According to r²SCAN+rVV10, a freestanding (111)-oriented ZrO₂ thin film 4 cation layers thick, cut from the ferroelectric orthorhombic Pca2_1 phase (polar axis along c, 4 H₂O adsorbed on each surface and 1 H⁺ transferred from the positive to the negative surface per 46 Å² cell) (remark: not checked against measurements) has an avg. bond length (cation layer no. 1 from the +P surface) of 2.170 angstrom, an avg. bond length (cation layer no. 2 from the +P surface) of 2.151 angstrom, an avg. bond length (cation layer no. 3 from the +P surface) of 2.148 angstrom and an avg. bond length (cation layer no. 4 from the +P surface) of 2.148 angstrom.
At the r²SCAN+rVV10 level, a free-standing (-111) film of 5 cation layers cut from monoclinic (P21/c) Hf0.5Zr0.5O2 (Hf and Zr in alternate planes, with 3 HCl taken up on each face per 44 Å² cell) (remark: not checked against measurements) shows a mean cation–anion bond length in cation layer 1 (numbered from the surface, average of the two faces) of 2.175 angstrom, a mean cation–anion bond length in cation layer 2 (numbered from the surface, average of the two faces) of 2.131 angstrom and a mean cation–anion bond length in cation layer 3 (numbered from the surface, average of the two faces) of 2.133 angstrom.
At the r²SCAN+rVV10 level, a free-standing (001) film of 16 cation layers cut from rutile (P42/mnm) GeO2 (bare) (remark: not checked against measurements) shows a mean cation–anion bond length in cation layer 1 (numbered from the surface, average of the two faces) of 1.792 angstrom, a mean cation–anion bond length in cation layer 2 (numbered from the surface, average of the two faces) of 1.933 angstrom, a mean cation–anion bond length in cation layer 3 (numbered from the surface, average of the two faces) of 1.887 angstrom, a mean cation–anion bond length in cation layer 4 (numbered from the surface, average of the two faces) of 1.894 angstrom, a mean cation–anion bond length in cation layer 5 (numbered from the surface, average of the two faces) of 1.885 angstrom and a mean cation–anion bond length in cation layer 6 (numbered from the surface, average of the two faces) of 1.889 angstrom.
According to r²SCAN+rVV10, a substrate-free HfO₂ film 6 cation layers thick, cut parallel to the (110) plane of the tetragonal P42/nmc crystal (Miller indices based on a 3.6 × 3.6 × 5.2 Å unit cell, each surface carrying 1 extra O in peroxide form per 26 Å² cell) (remark: not checked against measurements; it may have no barrier to the lower form; only metastable) has a mean cation–anion bond length in cation layer 1 (numbered from the surface, average of the two faces) of 2.115 angstrom, a mean cation–anion bond length in cation layer 2 (numbered from the surface, average of the two faces) of 2.139 angstrom and a mean cation–anion bond length in cation layer 3 (numbered from the surface, average of the two faces) of 2.139 angstrom.
According to r²SCAN+rVV10, a free-standing (10-10) film of 12 cation layers cut from α (corundum, R-3c) Al2O3 (indexed on a 4.8 × 4.8 × 13.0 Å cell, at +2% biaxial strain, bare) (remark: not checked against measurements) has a mean cation–anion bond length in cation layer 1 (numbered from the surface, average of the two faces) of 1.777 angstrom, a mean cation–anion bond length in cation layer 2 (numbered from the surface, average of the two faces) of 1.924 angstrom, a mean cation–anion bond length in cation layer 3 (numbered from the surface, average of the two faces) of 1.906 angstrom, a mean cation–anion bond length in cation layer 4 (numbered from the surface, average of the two faces) of 1.918 angstrom, a mean cation–anion bond length in cation layer 5 (numbered from the surface, average of the two faces) of 1.914 angstrom and a mean cation–anion bond length in cation layer 6 (numbered from the surface, average of the two faces) of 1.916 angstrom.
At the r²SCAN+rVV10 level, a free-standing β-Ga₂O₃ (001) slab (C2/m phase) with 6 cation layers (indices referred to a 12.2 × 3.0 × 5.8 Å cell, in-plane lattice parameters optimized, as-cut areas used, clean surfaces) (remark: not checked against measurements) shows a mean cation–anion bond length in cation layer 1 (numbered from the surface, average of the two faces) of 1.921 angstrom, a mean cation–anion bond length in cation layer 2 (numbered from the surface, average of the two faces) of 1.918 angstrom and a mean cation–anion bond length in cation layer 3 (numbered from the surface, average of the two faces) of 1.923 angstrom.
According to r²SCAN+rVV10, an unsupported w-ZnO(112̄0) film (P6_3mc, 5 cation layers) (pristine surface) (remark: not checked against measurements) has a mean cation–anion bond length in cation layer 1 (numbered from the surface, average of the two faces) of 1.890 angstrom, a mean cation–anion bond length in cation layer 2 (numbered from the surface, average of the two faces) of 1.967 angstrom and a mean cation–anion bond length in cation layer 3 (numbered from the surface, average of the two faces) of 1.975 angstrom.
At the r²SCAN+rVV10 level, a free-standing (101) film of 4 cation layers cut from anatase (I41/amd) TiO2 (bare) (remark: not checked against measurements) shows a mean cation–anion bond length in cation layer 1 (numbered from the surface, average of the two faces) of 1.917 angstrom and a mean cation–anion bond length in cation layer 2 (numbered from the surface, average of the two faces) of 1.942 angstrom.
At the r²SCAN+rVV10 level, a (110) slab in vacuum with 16 cation layers cleaved from bulk rock-salt AlN (space group Fm-3m) (pristine surface) (remark: not checked against measurements) shows a mean cation–anion bond length in cation layer 1 (numbered from the surface, average of the two faces) of 1.958 angstrom, a mean cation–anion bond length in cation layer 2 (numbered from the surface, average of the two faces) of 1.995 angstrom, a mean cation–anion bond length in cation layer 3 (numbered from the surface, average of the two faces) of 2.016 angstrom, a mean cation–anion bond length in cation layer 4 (numbered from the surface, average of the two faces) of 2.013 angstrom, a mean cation–anion bond length in cation layer 5 (numbered from the surface, average of the two faces) of 2.016 angstrom and a mean cation–anion bond length in cation layer 6 (numbered from the surface, average of the two faces) of 2.015 angstrom.